Calculated properties

Task: estimate the PBE+D3(BJ) result for GaAlAsSb (R3m).
Answer: electron effective mass m* 0.08 m_e

Task: estimate the WC result for tetragonal ZnMgO₂ (P4̄m2, No. 115) (under biaxial strain of -1.6% in the (110) plane).
Answer: electron effective mass m* 0.25 m_e

Q: What does DFT (PBE) give for rhombohedral LaAsAl₂O₆ (R32, No. 155)?
A: The electron effective mass m* is 0.35 m_e.

Q: What does DFT (r2SCAN) give for LaScO3 (P2/m)?
A: The electron effective mass m* is 1.23 m_e.

Q: What does PW91 give for pyrargyrite Ag3SbS3 (R3c) (-2.4% biaxial strain in the (0001) plane, other dimensions held) (remark: doubtful: the gap is so narrow that the bands may be inverted)?
A: The electron effective mass m* is 0.43 m_e.

Q: What does r2SCAN+D3(BJ) give for In4Te2SeS (P3m1)?
A: The electron effective mass m* is 0.09 m_e.

Q: What does PBE+D4 give for orthorhombic AlTlMg₂Br₈ (Cmmm, No. 65)?
A: The electron effective mass m* is 0.50 m_e.

Q: What does DFT (r2SCAN) give for tetragonal Ti₃PbSr₂O₉ (P4/mmm, No. 123) (under biaxial strain of +0.5% in the (001) plane)?
A: The electron effective mass m* is 0.66 m_e.

Task: estimate the WC result for a two-dimensional (2D) nanosheet of TlI (thallium monoiodide) (in-plane εxx = εyy = +2%).
Answer: electron effective mass m* 0.30 m_e

Task: estimate the optB88-vdW result for monoclinic SnGeC₂ (Cm, No. 8) (under biaxial strain of +0.5% in the (001) plane).
Answer: electron effective mass m* 0.18 m_e

Q: What does DFT (PBEsol) give for cubic MnTiCa₂O₆ (Fm3̄m, No. 225) (remark: not the ground state)?
A: The electron effective mass m* is 0.51 m_e.

Task: estimate the DFT (PBE) result for tetragonal GeSi₅N₈ (I4̄, No. 82).
Answer: electron effective mass m* 0.64 m_e

Task: estimate the DFT (PBE) result for a two-dimensional (2D) nanosheet of AsCl₃ (butter of arsenic).
Answer: electron effective mass m* 0.68 m_e

When unstrained Nb2O5 (phase not stated) is measured, the electron mass is 3 m_e (density-of-states).
Q: What does DFT (PBEsol) give for orthorhombic Nb₂O₅ (diniobium pentoxide) (Pbam, No. 55) (+0.5% uniaxial deformation along [010])?
A: The electron effective mass m* is 0.73 m_e.

Task: estimate the GLLB-SC result for WMo3S2Se6 (Cm) (-4.5% biaxial strain in the (100) plane) (remark: doubtful).
Answer: electron effective mass m* 0.45 m_e

Task: estimate the DFT (r2SCAN) result for orthorhombic CsCNS (Pnma, No. 62) (under biaxial strain of -1% in the (001) plane).
Answer: electron effective mass m* 0.90 m_e

Task: estimate the DFT (PBE) result for orthorhombic Ga₂SiO₅ (Pnnm, No. 58).
Answer: electron effective mass m* 0.35 m_e

Q: What does DFT (r2SCAN) give for tetragonal ScTaO₄ (scandium orthotantalate) (I4̄m2, No. 119) (-3% uniaxial deformation along [100]) (remark: doubtful)?
A: The electron effective mass m* is 0.52 m_e.

Q: What does DFT (PBE) give for vacancy-ordered double perovskite cesium chlorostannate (Fm3̄m, No. 225) (-3% (110) biaxial strain, out-of-plane dimension fixed)?
A: The electron effective mass m* is 0.61 m_e.

In the lab, Si3N4 (amorphous) shows an electron mass of 0.5 m_e (film, approximate value).
Task: estimate the DFT (PBEsol) result for willemite-II Si3N4 (I-43d) (+2.4% biaxial strain in the (111) plane, other dimensions held).
Answer: electron effective mass m* 0.74 m_e

Q: What does DFT (r2SCAN) give for orthorhombic Zr₂SnBaO₆ (Pmm2, No. 25) (+1% (001) biaxial strain, out-of-plane dimension fixed)?
A: The electron effective mass m* is 0.87 m_e.

Task: estimate the DFT (PBEsol) result for cubic NbNa₃Se₄ (I4̄3m, No. 217).
Answer: electron effective mass m* 0.91 m_e

Q: What does r2SCAN+D3(BJ) give for tetragonal bismuth(III) oxybromide (+1.5% uniaxial deformation along [100])?
A: The electron effective mass m* is 0.37 m_e.

Q: What does DFT (PBEsol) give for tetragonal BaSrTi₂O₆ (BST 50/50) (P4/mmm, No. 123)?
A: The electron effective mass m* is 0.56 m_e.